Simulation summary

formula  symmetry  theory  result  lab value
Ba4Ta2O9  P63/m  DFT-HSE06  calculated minimum direct band gap 5.62 eV  -
sodium copper arsenide Na₂CuAs  Cmcm  DFT-HSE06  calculated minimum direct band gap 1.39 eV; calculated E_gap with SO coupling 1.27 eV  -
α-rhombohedral B  -  DFT-HSE06  calculated minimum direct band gap 2.47 eV  B (amorphous): smallest direct gap 2.08 eV (298 K, onset of direct absorption, tentative assignment, 0.37 um film, optical absorption)
barium aluminum hydride BaAl₂H₈  P4/mnc  DFT-HSE06  calculated minimum direct band gap 3.37 eV  -
Cd₂GeSiP₄  I-4  DFT-HSE06  calculated minimum direct band gap 2.08 eV  -
Al₂Si₂O₇  C2/c  DFT-HSE06  calculated minimum direct band gap 7.25 eV  -
SnSb2Te4  R-3m  DFT-HSE06  calculated minimum direct band gap 0.47 eV; calculated E_gap with SO coupling 0.11 eV  -
aluminum vanadium telluride Al₂VTe₄  P-3m1  r2SCAN+rVV10  calculated minimum direct band gap 0.67 eV; calculated E_gap with SO coupling 0.56 eV  -
MgBeSi2P4  I-4  DFT-HSE06  calculated minimum direct band gap 1.96 eV  -
Ga₂GeTe  I-42d  r2SCAN+rVV10  calculated minimum direct band gap 0.78 eV  -
titanium vanadium oxide TiV₂O₄  Cmmm  r2SCAN+U  calculated minimum direct band gap 0.86 eV  -
lithium titanium arsenide Li₅TiAs₃  C2/c  DFT-HSE06  calculated minimum direct band gap 1.38 eV; ρ_calc 3.15 g/cm³; E_hull (compound itself excluded from the hull) 4 meV per atom  -